First-principles data

With PBEsol at r2SCAN's lattice, we obtain for a C_i-Mg_Si pair in 4H-SiC (P63mc) (4H polytype, charge 0, C1 symmetry) (remark: the structure may be metastable in r2SCAN) a C-C bond distance at the defect site of 1.253 angstrom.
With rev-vdW-DF2, we obtain for the reaction Si2H6* + Cl* → SiH3SiH2* + HCl* on Sc/Si-terminated ScSi(010) (axes c < a < b) (remark: a reactant or product has no intact minimum) a d(Si–H) at the transition state for the bond being cleaved of 2.68 angstrom, a H-Cl separation at the saddle point for the nascent bond of 1.34 angstrom, an absolute value of the transition-state imaginary frequency, frozen slab of 109 cm^-1, a Bader charge on the adsorbate in the transition state (net) of -1.62 e and a ZPVE correction to the forward barrier height of -0.08 eV.